Simulation summary

Crystal; Symmetry; System; Theory; Remark; Result
4H-SiC; P6_3mc; P substituting for C paired with Mg substituting for Si (PC–MgSi), 4H polytype, charge +2, C3v symmetry, atom: the defect's Mg, with 4 C and 1 P as neighbours; r2SCAN; the ground state's spin is unsure; "Einstein frequency along the stiffest axis (all other atoms fixed) 381 1/cm; Einstein-oscillator wavenumber ν̃_E for one atom vibrating along its second-stiffest axis in an otherwise rigid lattice 379 1/cm; lowest vibrational wavenumber from the single-atom partial Hessian (all other atoms frozen) 369 1/cm"
perovskite BaTiO3 supercell of 8 formula units with 1 Ti replaced by Ga and another 1 by Ta; -; lowest arrangement found, stress-free, space group Cm; r²SCAN+rVV10; not checked against measurements; "mean Ga–X distance (X = bonded atom) 2.043 angstrom; minimum Ga bond distance d_min 2.034 angstrom; ECoN(Ga) 6; max. Ga displacement from ideal site 0.04 angstrom; max. O displacement from ideal site 0.06 angstrom"